Computed values

compound & system & theory & remark & Co 2p3/2 binding energy shift relative to the substrate peak [eV] \\
\hline
clean Co(0001) & surface Co atom (bonded to 9 Co, and to 2 O of the adsorbate; 0.3 Å above the adsorbate-free surface's top heavy atom) beside the adsorbed product of the step O2 → O* + O* (O2 dissociates at its O-O bond), areal coverage of 1.19 per square nanometer & PBEsol ΔSCF on r2SCAN+rVV10 geometries & the product may have lower forms; about the mean of a spin-split line & 0.00 \\